Simulation summary

- Zn/W(110) (single adatom): PBEsol (remark: the same calculation in r2SCAN+rVV10 missed its lab check on metal adatoms) adsorption energy from the free atom (negative if bound) -1.868 eV